According to vdW-DF3-opt2, SbSn4Te7 [P-3m1] has a density of 6.44 g/cm³, an energy above competing phases of 26 meV/atom and a states at Fermi level of 0.47 per eV per atom. According to r2SCAN, the Fe17Ni12 (110) surface [I-43m] has a work function of 4.36 eV.